DFT results

At the rev-vdW-DF2 level, tetragonal LaScS₂ (lanthanum scandium sulfide) (space group No. 123) shows a formation energy per atom of -2.03 eV/atom. According to optPBE-vdW, TiZr3S5Se3 (space group P3m1) has a formation energy per atom of -1.53 eV/atom. At the hybrid DFT (HSE06) level, RuIr3O8 (space group R-3) (remark: doubtful: it includes the strain energy of another functional's geometry) shows a formation energy per atom of -0.69 eV/atom. At the DFT-PBEsol level, ZnNi2In (space group P63/mmc) shows a formation energy per atom of -0.18 eV/atom.